Calculated properties

At the HISS level, C2N2S2Se (Pnma) shows a computed E_g^dir of 4.011 eV and a directionally averaged hole effective mass (harmonic mean) of 2.035 mₑ. At the rVV10 level, TiWS2Se2 (P-3m1) shows a bulk modulus K of 50 GPa. At the HSE06 hybrid DFT level, ScBiTe (P4/nmm) shows a computed energy gap of 0.00 eV. According to DFT (PBEsol), Mg3WO6 (R3) has an electron band mass of 2.07 mₑ. At the r2SCAN meta-GGA level, BaMn2Al2 (I4/mmm) (on the lattice of BaMn2Sn2) shows a DOS near E_F (about ±0.2 eV) of 0.903 states/eV per atom and a largest atomic spin magnetic moment of 4.429 Bohr magnetons. At the DFT (PBEsol) level, CrFe5Si2 (I4/mmm) (remark: doubtful) shows an E_f of -0.30 eV atom⁻¹. According to r2SCAN meta-GGA, La2Ir3CuGa4 (P-4m2) (+1% biaxial strain in the (110) plane) has a length of lattice vector a of 4.232 Å, a cell length c of 10.56 Å, a density of 10.51 g/cm³, a mean nearest-neighbour distance of 2.654 Å, a distance from lanthanum to the closest atom in its first coordination shell of 3.191 Å and a distance from La to its farthest first-shell neighbor of 3.390 Å. According to PET-OMat-S (machine-learned potential), Ni4PdAl3 (P4/mmm) has an E_f of -0.57 eV atom⁻¹. According to MACE-MPA-0 (machine-learned potential), Sr2Mn2CP2 (C2/m) has an E_f of -0.65 eV atom⁻¹. At the HSE06 hybrid DFT level, germanium (Ge) (P4_32_12) (+1.5% biaxial strain in the (100) plane) shows a cell length c of 7.169 Å, a density of 5.679 g/cm³, a mean nearest-neighbour distance of 2.487 Å, a distance from germanium to the closest atom in its first coordination shell of 2.487 Å, a distance from Ge to its farthest first-shell neighbor of 2.532 Å and a strain along the (100) plane normal of -0.355 %. Measurements on Ge (γ, tP12, P43212) find a density of 5880 kg/m³ (metastable, decompressed from high pressure). Measurements on unstrained Ge (γ, tP12, P41212) find a = 5.93, c = 6.98 Å (metastable, decompressed from β-Ge). According to r2SCAN meta-GGA, Mg2CdZnSe4 (Cm) has a density of 4.345 g/cm³, a mean nearest-neighbour distance of 2.524 Å, a length of lattice vector a of 13.85 Å, a lattice parameter b of 4.177 Å, a cell length c of 7.276 Å and a lattice angle β of the conventional cell of 99.89 °. At the DFT-LDA level, a sheet of Nb2S3Te (+1.6% uniaxial strain along a shortest lattice vector, other dimensions held) shows a DOS near E_F (about ±0.2 eV) of 0.855 states/eV per atom, an E_strained − E_unstrained of 1.359 meV per atom and a uniaxial stress as force per unit width (positive for tension) of 0.823 N/m. According to DFT-LDA, Au2GaS3 (Cc) has a DOS near E_F (about ±0.4 eV) of 0.268 states/eV per atom. At the HSE06 hybrid DFT level, Gd2Zn2In (P4/mbm) (on the lattice of Gd2Cu2In) shows a DOS near E_F (about ±0.2 eV) of 0.456 states/eV per atom, a degree of spin polarisation around E_F of -3.92 % and a largest atomic spin magnetic moment of 7.273 Bohr magnetons. At the HSE06 hybrid DFT level, Cs2BaSrTe2F2 (P4mm) (at 6 GPa) shows a length of lattice vector a of 4.674 Å, a cell length c of 10.32 Å, a density of 5.773 g/cm³, a mean nearest-neighbour distance of 2.967 Å, a distance from barium to the closest atom in its first coordination shell of 2.622 Å and a distance from Ba to its farthest first-shell neighbor of 2.622 Å. At the PET-OMat-S (machine-learned potential) level, WRu4Ag3 (I4/mmm) shows an elastic stiffness constant C44 of 94.63 GPa, a Hill-averaged Poisson ratio of 0.314, a v_L (polycrystal) of 4.883 km/s, an isotropic aggregate V_S of 2.541 km/s and a Debye temperature (elastic) of 340.2 K. According to r2SCAN meta-GGA, Zn7CuO8 (P4/mmm) (+1% biaxial strain in the (110) plane) has a length of lattice vector a of 4.276 Å, a cell length c of 8.550 Å, a density of 6.898 g/cm³, a mean nearest-neighbour distance of 2.127 Å, a distance from copper to the closest atom in its first coordination shell of 2.115 Å and a distance from Cu to its farthest first-shell neighbor of 2.138 Å. According to DFT (PBEsol), Hf2FePdP2 (P-4m2) has a directionally averaged hole effective mass (harmonic mean) of 0.847 mₑ, a Voigt–Reuss–Hill shear modulus of 65.45 GPa, a modulus of elasticity (Hill average) of 174.3 GPa, an elastic stiffness constant C11 of 272.2 GPa and an elastic stiffness constant C12 of 122.6 GPa. According to LAK, TiIn2AlO6 (R3) (+2% biaxial strain in the (0001) plane) has a total magnetic moment per atom of 0.09 μ_B/atom. According to TPSSh, NaAg3HfS4 (P-43m) has a computed energy gap of 2.23 eV. According to r2SCAN meta-GGA, Pb2H6Zn (P2_1/c) has an electron band mass of 0.31 mₑ. According to DFT (PBEsol), CsPbInBr5Cl (P1) (at 1.5 GPa) has a mean nearest-neighbour distance of 2.729 Å. At the GFN1-xTB (tight binding) level, Ti4O5 (I4/m) (+2% biaxial strain in the (001) plane) shows a DOS near E_F (about ±0.2 eV) of 2.296 states/eV per atom, an E_strained − E_unstrained of 2.663 meV per atom and a mean in-plane stress (negative in compression) of 1.548 GPa. According to r2SCAN meta-GGA, Hf5Au3 (P4/mmm) (remark: without LO-TO splitting) has an ω_max(Γ) of 163 cm^-1.